DFT results

reaction chd* → cyclo[CH2CHCHCHCHCH]* + H* on Ru(0001) precovered with 9.8 O per nm², 1.02 nm² cell, chd: 1,3-cyclohexadiene / RPBE//rev-vdW-DF2 (remark: the layer rearranges into a higher form than its reference, and a lower one may exist; the reactant is unbound in this method, so this means little) / activation barrier from the adsorbed reactant: 0.57 eV
loss of one H atom from adsorbed CH3CH(CH3)NH to the Al/Ni-terminated NiAl(110) surface, leaving CH3CH(CH3)N* and H* / optB88-vdW//rev-vdW-DF2 (remark: the same calculation in rev-vdW-DF2 missed its lab check) / activation barrier from the adsorbed reactant: 0.91 eV
the reaction AlH3* → AlH2* + H* on Cu(111) / r²SCAN+rVV10//rev-vdW-DF2 (remark: the same calculation in rev-vdW-DF2 missed its lab check) / activation barrier from the adsorbed reactant: 0.04 eV / energy of the transition state relative to the gas-phase reactant: -2.22 eV
reaction Ir(MeCp)(chd)* → Ir(chd)* + (MeCp)* on Ir(111) precovered with 1.2 (MeCp) per nm², 1.61 nm² cell, chd: 1,3-cyclohexadiene / rev-vdW-DF2 (remark: this method missed its lab check on clean surfaces' barriers; the path may rise further; only an estimate, as no saddle converged) / activation barrier from the adsorbed reactant: 0.92 eV
splitting of Rh(acac)2 adsorbed on Rh(111) into surface-bound Rh(CH3C(O)CHC(CH2)O)(acac) and one H adatom, acac: acetylacetonate / optB88-vdW//rev-vdW-DF2 (remark: the same calculation in rev-vdW-DF2 missed its lab check) / activation barrier from the adsorbed reactant: 0.47 eV
the reaction CH3C* → CH2C* + H* on Si-terminated NbSi2(10-12) / r²SCAN+rVV10//rev-vdW-DF2 (remark: the same calculation in rev-vdW-DF2 missed its lab check; the barrier may be too low, as DFT didn't follow the whole path) / activation barrier from the adsorbed reactant: 0.86 eV
TiI3(ads) → TiI2(ads) + I(ads) on Si-terminated C54-phase TiSi2(111) / r²SCAN+rVV10//rev-vdW-DF2 (remark: the same calculation in rev-vdW-DF2 missed its lab check) / activation barrier from the adsorbed reactant: 0.42 eV
the reaction SiC* → C* + Si* on Si-terminated tetragonal MoSi2(112) / RPBE//rev-vdW-DF2 (remark: the surface itself rearranges) / activation barrier from the adsorbed reactant: 1.11 eV
reaction WH2(Cp)* → WH(Cp)* + H* on W(110) / r²SCAN+rVV10//rev-vdW-DF2 (remark: the same calculation in rev-vdW-DF2 missed its lab check) / activation barrier from the adsorbed reactant: 0.21 eV
SiH3SiH2SiH2(a) → SiH3SiH2(a) + SiH2(a) at the Si-terminated Mo5Si3(110) surface / optB88-vdW//rev-vdW-DF2 (remark: the same calculation in rev-vdW-DF2 missed its lab check; a bond is so stretched that an adsorbate may be little more than its pieces) / activation barrier from the adsorbed reactant: 0.42 eV
dissociation of CHNH* into CNH* and H* on the Si-terminated HfSi(210) surface (lattice parameters b < c < a) / RPBE//rev-vdW-DF2 / activation barrier from the adsorbed reactant: 0.85 eV
TiHN* → TiN* + H* on the N/Ti-terminated TiN(100) surface / r²SCAN+rVV10//rev-vdW-DF2 (remark: the same calculation in rev-vdW-DF2 missed its lab check) / activation barrier from the adsorbed reactant: 1.44 eV
ligand-loss step Al(N(CH3)2)3I(ad) → Al(N(CH3)2)2I(ad) + N(CH3)2(ad) on the Al/Sc-terminated Al3Sc(111) slab / optB88-vdW//rev-vdW-DF2 (remark: the same calculation in rev-vdW-DF2 missed its lab check) / activation barrier from the adsorbed reactant: 0.72 eV
reaction MoCp(CO)2(NO)* → Mo(CO)2(NO)* + (Cp)* on Mo(321) precovered with 1.8 (Cp) per nm², periodic surface cell of 1.67 square nanometres / RPBE//rev-vdW-DF2 (remark: an adsorbed state may be short-lived; the barrier may be far too high, as the path may not begin at the reactant's lowest pose) / activation barrier from the adsorbed reactant: 2.12 eV
Ni(NO)(a) → Ni(a) + NO(a) on the (111) face of NiSi exposing both Ni and Si / optB88-vdW//rev-vdW-DF2 (remark: the same calculation in rev-vdW-DF2 missed its lab check; the surface itself rearranges) / activation barrier from the adsorbed reactant: 0.58 eV
dissociation of adsorbed RhF6 into adsorbed RhF5 and an adsorbed F atom on Si-terminated MnP-type RhSi(011) (axes b < a < c) / RPBE//rev-vdW-DF2 (remark: it probably has a faster way to split) / activation barrier from the adsorbed reactant: 0.24 eV / energy of the transition state relative to the gas-phase reactant: -5.20 eV
the reaction HiPr-amd* → iPr-amd* + H* on Al-terminated θ-CuAl2(001), HiPr-amd: N,N'-diisopropylacetamidine, iPr-amd: N,N'-diisopropylacetamidinate / r²SCAN+rVV10//rev-vdW-DF2 (remark: the same calculation in rev-vdW-DF2 missed its lab check) / activation barrier from the adsorbed reactant: 1.23 eV / energy of the transition state relative to the gas-phase reactant: -0.77 eV
surface reaction Si2H6* → SiH3SiH2* + H* on the Si-terminated IrSi(011) surface (axes b < a < c) / optB88-vdW//rev-vdW-DF2 (remark: the same calculation in rev-vdW-DF2 missed its lab check; it probably has a faster way to split) / activation barrier from the adsorbed reactant: 0.30 eV / energy of the transition state relative to the gas-phase reactant: -0.16 eV
loss of one F atom from adsorbed Rh(C2H5)F2 to the Al/Rh-terminated RhAl(110) surface, leaving Rh(C2H5)F* and F* / rev-vdW-DF2 (remark: this method missed its lab check) / activation barrier from the adsorbed reactant: 0.45 eV
the reaction CH2C(CH2)N* → CH2CN* + CH2* on Ni-terminated δ-Ni2Si(100) (axes b < a < c) / r²SCAN+rVV10//rev-vdW-DF2 (remark: the same calculation in rev-vdW-DF2 missed its lab check) / activation barrier from the adsorbed reactant: 1.36 eV
reaction cyclo[CCCCHCH]* → CCHCHCC* on Al/Ir-terminated IrAl(110) / r²SCAN+rVV10//rev-vdW-DF2 (remark: the same calculation in rev-vdW-DF2 missed its lab check) / activation barrier from the adsorbed reactant: 0.84 eV
SiI2CH2CHCH2* → CH2CHCH2* + SiI2* on Co/Si-terminated CoSi(100) / rev-vdW-DF2 (remark: this method missed its lab check; a pose with a barely broken bond is lower; close to its periodic image, so may depend on the cell's size) / activation barrier from the adsorbed reactant: 0.72 eV
dissociation of SiI3N(CH3)2* into SiI2N(CH3)2* and I* on the Si-terminated TiSi(210) surface (lattice parameters b < c < a) / rev-vdW-DF2 (remark: this method missed its lab check) / activation barrier from the adsorbed reactant: 0.09 eV / energy of the transition state relative to the gas-phase reactant: -1.28 eV
the reaction CNH* → CN* + H* on Si-terminated PtSi(011) (axes b < a < c) / optB88-vdW//rev-vdW-DF2 (remark: the same calculation in rev-vdW-DF2 missed its lab check; the saddle is mainly another motion than the bond's breaking) / activation barrier from the adsorbed reactant: 0.23 eV
reaction Mo((CH3)3CN)2(N(CH3)2)2(NH2)* → Mo((CH3)3CN)2(N(CH3)2)2* + NH2* on Mo/N-terminated β-Mo2N(001) / rev-vdW-DF2 (remark: this method missed its lab check) / activation barrier from the adsorbed reactant: 0.40 eV
cleavage of hydrogen from surface-bound CH3C(CH)NH2, with CH3C(CH)NH and H both staying adsorbed, on CoSi2(111) terminated by silicon / rev-vdW-DF2 (remark: this method missed its lab check) / activation barrier from the adsorbed reactant: 0.80 eV
reaction cyclo[CCHCHCHCH]* → CHCHCHCHC* on Ru/Si-terminated CsCl-type RuSi(110) / rev-vdW-DF2 (remark: this method missed its lab check) / activation barrier from the adsorbed reactant: 1.29 eV
loss of one Br atom from adsorbed Hf(NH2)Br to the Hf/N-terminated HfN(100) surface, leaving Hf(NH2)* and Br* / r²SCAN+rVV10//rev-vdW-DF2 (remark: the same calculation in rev-vdW-DF2 missed its lab check; the program warned about an electronic state) / activation barrier from the adsorbed reactant: 1.00 eV
the reaction Al(CH3CH(CH2)CH3)(EtCp)* → Al(CH3CH(CH2)CH3)* + (EtCp)* on Al/Co-terminated CoAl(110) / r²SCAN+rVV10//rev-vdW-DF2 (remark: the same calculation in rev-vdW-DF2 missed its lab check; the program warned about an electronic state; the energy of spin polarization is rev-vdW-DF2's; the slab's lower magnetic state isn't used) / activation barrier from the adsorbed reactant: 0.51 eV